First-principles data

Within TM, a two-dimensional crystal of molybdenum vanadium selenide MoVSe<sub>4</sub> (space group Pm) (1L) is found to have an E<sub>vac</sub> − E<sub>F</sub> of 5.45 eV. Experimentally, MnNi3 (Pm-3m) has an ordered moment of 3.18 μB (powder, for Mn, ordered, W = 0.905, neutron diffraction). MnNi3 (space group R-3m) was studied in PBEsol, where its D(E) averaged from about 0.4 eV below to about 0.4 eV above E<sub>F</sub> equals 1.245 states/eV per atom, its DOS spin polarization near E<sub>F</sub> equals 17.23 % and its largest atomic spin magnetic moment equals 2.974 μB. ordered Ba<sub>1.5</sub>Sr<sub>0.5</sub>SnTe<sub>3</sub> (space group P1) was studied in PBEsol, where its Ba<sub>2</sub>SnTe<sub>3</sub>–Sr<sub>2</sub>SnTe<sub>3</sub> mixing energy (C2/c endmembers as reference) equals 4.101 meV/atom and its reciprocal of the direction-averaged inverse hole effective mass equals 0.719 m0. Within HSE06, the (11-20) face of SrCuBi intermetallic (space group R3m) (t<sub>film</sub> = 6.9 Å) is found to have a calculated bandgap of 0.39 eV. a PbSnSSe(10-10) slab (space group R-3m) (t<sub>film</sub> = 4.8 Å) was studied in WC (remark: doubtful: a label or description may not fit the structure that was computed), where its electron affinity (EA) equals 4.14 eV. Within HSE06, the (010) face of TiCoNi<sub>4</sub>Al<sub>4</sub> intermetallic (space group Cm) (t<sub>film</sub> = 4.1 Å) is found to have a D(E) averaged from about 0.2 eV below to about 0.2 eV above E<sub>F</sub> of 0.451 states/eV per atom. Within PBEsol, CdMg5O6 (space group Cm) is found to have a ΔE<sub>f</sub> of -2.41 eV per atom. Within r²SCAN, MnPt<sub>2</sub>Ag intermetallic (space group P4/mmm) is found to have a D(E) averaged from about 0.4 eV below to about 0.4 eV above E<sub>F</sub> of 0.471 states/eV per atom and a largest atomic spin magnetic moment of 4.085 μB. Within AM05, a neutral Ir vacancy defect in Ta<sub>7</sub>Ir intermetallic (space group Pm-3) (supercell of 32 atoms, under tantalum-rich conditions) (remark: doubtful: it includes the strain energy of another functional's geometry) is found to have a formation energy E<sub>f</sub> of 4.32 eV. A Cd atom occupying an In lattice site in YCo<sub>2</sub>In intermetallic (space group Pmma) (sublattice concentration 1/8) was studied in r²SCAN, where its D(E) averaged from about 0.4 eV below to about 0.4 eV above E<sub>F</sub> equals 0.671 states/eV per atom, its DOS spin polarization near E<sub>F</sub> equals -32.25 %, its M<sub>tot</sub> per cell equals 26.22 μB and its largest atomic spin magnetic moment equals 1.905 μB. IrRuPt8Ni2Si8 (space group Pm) was studied in r2SCAN+rVV10 (remark: doubtful: it includes the strain energy of another functional's geometry), where its RuPt<sub>4</sub>NiSi<sub>4</sub>–IrPt<sub>4</sub>NiSi<sub>4</sub> mixing energy (Amm2 endmembers as reference) equals -1.145 meV/atom. ordered Tl<sub>2</sub>In<sub>1.5</sub>Ga<sub>0.5</sub>C<sub>3</sub> (space group Pm) was studied in r²SCAN, where its ΔE<sub>f</sub> equals 1.17 eV per atom. Within LDA, Ni substituting for Fe in RbFeS2 (space group Immm) (1 in 8) is found to have a M<sub>tot</sub> per cell of 2 μB and a largest atomic spin magnetic moment of 3.035 μB. Within PBEsol, the indium telluride In<sub>2</sub>Te (space group Cmcm) is found to have an average volume per atom of 29.4 A^3/atom. Within HSE12, the (100) face of Ba<sub>3</sub>Pd<sub>2</sub>Ga<sub>2</sub> intermetallic (space group Immm) (t<sub>film</sub> = 8.7 Å) is found to have a calculated bandgap of 0.00 eV. Within MS-PBEl, a (11-20) slab of calcium germanide CaGe<sub>2</sub> (≈10 Å thick, Ca → Ba substitution at the outermost Ca sites) is found to have a D(E) averaged from about 0.2 eV below to about 0.2 eV above E<sub>F</sub> of 0.432 states/eV per atom.